First-principles data

HISS run on O_i near the a-HfO₂/a-SiO₂ interface, 6.0 Å from interface 1 in a-HfO₂, bonded to 2 O for q = +2 and to 3 Hf for q = -2 (remark: one site in one model; shallow levels aren't counted; includes a wider rearrangement of the stack; the defect moves or rebonds away from this site; its depth differs with its charge) finished: equilibrium charge state for EF = E_VBM of a-HfO₂ = 2 e, equilibrium defect charge in the n-type limit, EF = EC of amorphous HfO₂ = -2 e
TASK run on H_i near the a-HfO₂/a-Al₂O₃ interface, on the a-Al₂O₃ side, 1.1 Å from interface 1, bonds: 1 O at charge +1, 1 Al and 1 Hf at charge -1 (remark: one site in one model; shallow levels aren't counted; its depth differs with its charge) finished: equilibrium charge state for EF = E_VBM of a-HfO₂ = 1 e, equilibrium defect charge in the n-type limit, EF = EC of amorphous HfO₂ = -1 e